Simulation summary

Si(100)-(2×1), with one Cl on each dimer atom, etch step (*Si)2(*SiCl)SiCl + HF(g) → (*Si)2(*SiCl)SiF + HCl(g) (HF replacing Cl), 1.18 nm² cell by r2SCAN+rVV10 → Δμ⊥ per cell (initial surface → TS, outward positive) 0.10 e Å, Hirshfeld charge at the saddle point on the Si atom taking part in the reaction 0.14 e, Hirshfeld charge at the saddle point on the Cl atom taking part in the reaction -0.03 e, Hirshfeld charge at the saddle point on the F atom taking part in the reaction -0.15 e, Hirshfeld charge at the saddle point on the H atom taking part in the reaction 0.09 e, dipole moment change Δμz per cell (z pointing out of the surface, after minus before the step, any volatile product removed) -0.03 e Å
Rh(C2H4)2(acac) adsorbed on Rh(111) precovered with 23.5 B per nm², 1.57 nm² cell, acac: acetylacetonate by RPBE//rev-vdW-DF2 (remark: the same calculation in rev-vdW-DF2 missed its lab check on clean surfaces; an adsorbed state may be short-lived; the layer has a lower arrangement that the search missed; the search may have missed a lower arrangement of the layer) → E_ads (negative if bound) 0.16 eV
amorphous Si3N4 with 4.3 NH2 and 4.3 NH per 100 Å² of surface, reaction CHO2* + H* → H2 + CO2* at a full inhibitor layer of HCOOH (bound by HCOOH + NH2* → CHO2* + NH3; 4.3 per nm²), simulation cell cross-section 1.16 nm² by HSE06-D3(BJ)//r2SCAN+rVV10 (remark: r2SCAN+rVV10 missed its lab check on layers' densities and losses; its edge-sharing tetrahedra may be unusually reactive; one patch of a glass that a learned potential made; the gaseous product is hardly bound there; the slab has a lower form) → reaction energy to the adsorbed products 3.29 eV
amorphous In-Ga-Zn-O (In:Ga:Zn = 10:1:1), O atom (bonded to 2 In and 2 Ga; 2.66 Å from the defect) at interstitial H (charge -1; as a hydroxyl; nearest metals In at 2.6 Å, Ga at 2.6 Å, Ga at 2.8 Å, In at 2.8 Å and In at 3.1 Å) by LAK on r2SCAN geometries (remark: such values missed their lab check; a learned potential made the glass; it may ionize in a larger cell; metals trap two of the electrons, and in HSE06 such forms are almost never as stable as charge +1; includes a lasting rearrangement of the glass) → electric quadrupole coupling constant C_Q of the O-17 nucleus -1.41 MHz
surface dissociation step CH3CH2CH2CH* + * → CH3CH2CH2C* + H* on Al/Rh-terminated RhAl(110) by rev-vdW-DF2 (remark: this method missed its lab check) → activation energy (Ea) relative to the adsorbed reactant state 0.58 eV
wurtzite AlN [P63mc], Mg on Al's site, charge -1, atom: N with 3 Al at 1.84 to 1.85 Å and 1 Mg at 2.02 Å, 2.0 Å from the defect by r2SCAN ΔSCF (remark: such values missed their lab check) → N 1s binding energy shift with respect to the pristine bulk -1.19 eV, initial-state N 1s binding-energy shift with respect to the pristine crystal -1.20 eV, core-hole screening component of the nitrogen 1s XPS chemical shift vs. the defect-free crystal 0.01 eV
the gas-phase dissociative electron attachment e⁻ + SF2Cl → SF2⁻ + Cl by ωB97M-V//ωB97X-D3(BJ) (remark: not checked against measurements) → 0 K thermochemical limit for the reaction -0.37 eV
electron-impact ion-pair formation from gas-phase MoI2 giving MoI⁺ and I⁻ by B2GP-PLYP-D3(BJ)//ωB97X-D3(BJ) (remark: not checked against measurements) → 0 K thermochemical limit for the reaction 7.51 eV
HfN [Fm-3m], randomly placed B atoms on N sites, mean over directions with stationary atoms, defect-to-lattice-site ratio 12.0:100, or 24% of the nitrogen positions by r2SCAN + Kubo-Greenwood on PBEsol geometries (remark: not checked against measurements) → ρ_res 25.7 μΩ cm, concentration-normalised residual resistivity of the defects 2.1 μΩ cm per % of sites
aluminum (110) surface, bare before adsorption, with 17.8 × 10¹⁴ S atoms/cm² adsorbed, 0.90 nm^2 surface supercell by r2SCAN+rVV10 (remark: a rebuilt layer, which a real surface needn't reach) → mean Bader charge before the modification, lifted surface Al bonded to 4 S of the added atoms 0.03 e, mean Bader charge after the modification, lifted surface Al bonded to 4 S of the added atoms 2.36 e, average length of the intact Al–Al back bonds before surface modification, for a lifted surface Al that binds 4 added S 2.798 Å, mean length after the modification step of the back bonds to aluminum that remain intact, at a lifted surface aluminum atom bonded to 4 of the added sulfur atoms 3.414 Å
reduced-density amorphous InGaZnO4 (ρ = 4.75 g cm⁻³), Zn atom (bonded to 3 O; to 4 O without the defect; 2.95 Å from the defect) at an O vacancy holding two H (charge 0; as two H on metals; the missing O was bonded to 1 In and 3 Zn; nearest metals Zn at 1.9 Å, In at 2.0 Å, Zn at 2.1 Å, Zn at 2.9 Å and Zn at 3.1 Å) by HSE06 on r2SCAN geometries (remark: such values missed their lab check; a learned potential made the glass) → C_Q(⁶⁷Zn) 47.2 MHz
wurtzite Ga0.75Sc0.25N with La on 8.33% of the cation sites, stress-free, one quasi-random Ga32Sc12La4N48 cell, uniform polarization reversal through the layered hexagonal structure by r2SCAN+rVV10 (remark: not checked against measurements) → activation barrier for ferroelectric switching 257.1 meV per formula unit, end-point energy difference of the switching path (final minus initial) at fixed dopant arrangement 13.0 meV per formula unit, c-axis spontaneous polarization, half the polarization change on switching 113.1 μC/cm2
an isolated pair of neutral N and Os atoms, lowest electronic state found, the interaction energy over the bare nuclei's repulsion by scalar-relativistic r2SCAN (remark: not checked against measurements) → screening function χ at an internuclear separation of 0.2 Å 0.218, screening function χ at an internuclear separation of 0.25 Å 0.167, screening function χ at an internuclear separation of 0.3 Å 0.131, screening function χ at an internuclear separation of 0.35 Å 0.102, screening function χ at an internuclear separation of 0.4 Å 0.0804, screening function χ at an internuclear separation of 0.45 Å 0.0642
the reaction Ni(EtCp)2(g) + 2 SiH3CH3(g) → NiSi2(s) + 2 cyclo[C(CCH2)CHCHCHCH](g) + 6 H2(g) + 2 CH3(g) by ωB97M-V with measured sublimation enthalpies and rev-vdW-DF2's formation energy of the solid (remark: this method missed its lab check) → ΔrH(298 K) 8.12 eV
gaseous In(CF3)2⁻, singlet, anion of: bis(trifluoromethyl)indium by ωB97X-D3(BJ) → In–C distance (center to ligand) 2.371 Å, angle between two In–C bonds 90 deg
zinc-blende InP [F-43m], V on In's site, neutral, 2 unpaired electrons, 1e20 defects/cm³ by HSE06 (partly with r2SCAN force constants) + T-matrix and Boltzmann transport (remark: the same calculation in r2SCAN missed its lab check; leaves out scattering by the defect's spin or reorientation) → phonon heat conductivity at a temperature of 200 K 52.0 W/m-K, phonon heat conductivity at a temperature of 400 K 28.9 W/m-K, phonon heat conductivity at a temperature of 600 K 19.6 W/m-K
gas-phase dissociation AlCl3(PMe3)⁻ (in loosely held pieces) → AlCl2(PMe3)⁻ + Cl by ωB97M-V//ωB97X-D3(BJ) (remark: not checked against measurements; the ion is at best metastable; a dipole-bound anion wouldn't show in this basis) → dissociation energy D_0 3.92 eV
homogeneous gas reaction in which Ir(CH2CHCH2)(CO)3 and Si2H6 swap ligands to yield IrH(CO)3 and CH2CHCH2SiH2SiH3 by PW6B95-D3(BJ) on a saddle from the learned potential OrbMol-v2 (remark: not checked against measurements; DFT didn't confirm this saddle) → electronic energy of the transition state for step 1 of 2 on the singlet pathway relative to the separated reactants 20.9 kJ mol⁻¹
amorphous In-Ga-Zn oxide (In:Ga:Zn = 1:2:1), O atom (neighbours Ga at 1.84 Å (which has 4 O), Zn at 2.02 Å (4 O), In at 2.19 Å (6 O), In at 2.46 Å (5 O); 2.84 Å from the defect) at an O vacancy (charge +1; the missing O was bonded to 1 In, 1 Ga and 1 Zn; nearest metals In at 1.9 Å, Zn at 2.0 Å, Ga at 2.7 Å, Zn at 3.4 Å and Ga at 3.5 Å) by LAK on r2SCAN geometries (remark: a learned potential made the glass; it may ionize in a larger cell; this form is never the stable one in HSE06) → Ns↑ − Ns↓ in the atom's PAW sphere 0.010 electrons, p-projected spin density integrated over the atomic PAW sphere 0.054 electrons
polar orthorhombic (Pca21) Hf0.5Zr0.5O2 with Si on 6.25% of the cation sites and uncompensated vacancies on 3.12% of the O sites, stress-free, one quasi-random Hf15Zr15Si2O62 cell, uniform polarization reversal through the tetragonal structure by r2SCAN (remark: the same calculation in r2SCAN+rVV10 missed its lab check; the polar phase is strongly distorted; real films switch at far lower fields) → forward intrinsic coercive field (maximum-slope estimate from the switching path) 12.8 MV/cm, theoretical intrinsic coercivity from the steepest slope of the polarization-reversal path, backward 5.1 MV/cm
hydrogenated amorphous silicon carbide (SiC:H) with 42% H (modelled as Si40C44H60), reaction Si-H + H2 → Si-H + H2 of one molecule with one Si-H bond, at one 1.5 Å bond picked as typical, with the attacked Si bonded to 1 H and 3 C, and the leaving H to 1 Si, before the molecule comes by r2SCAN+rVV10 (remark: the glass is a bond-switching model) → net Bader charge of the silicon atom under attack 2.65 e, net atomic charge of the leaving H from Bader analysis -0.67 e
the gas-phase dissociative ionization e⁻ + BMe(NH3) → B(NH3) + CH3⁺ + 2 e⁻ by CCSD(T)//ωB97X-D3(BJ) (remark: not checked against measurements) → 0 K thermochemical limit for the reaction 13.48 eV
the reaction CHOH* → CH* + OH* on Co/Si-terminated CoSi(100) by rev-vdW-DF2 (remark: not checked against measurements) → reaction energy with each species adsorbed separately -1.01 eV
the reaction Si2H6* → 2 SiH3* on Si-terminated tetragonal MoSi2(112) precovered with 7.3 O per nm², 1.24 nm² cell by RPBE//rev-vdW-DF2 (remark: the layer has a lower arrangement that the search missed; the surface itself rearranges; counts from the reactant's rearranged layer; may include a further rebuilding of the surface; any barrier to entering the layer is left out; DFT didn't follow the whole path) → TS energy vs. gas-phase reactant 0.77 eV